Within SOGGA, Mg2HgZn2Se5 (I-4m2) is found to have a hole mass (harmonic mean over directions) of 0.294 m_e.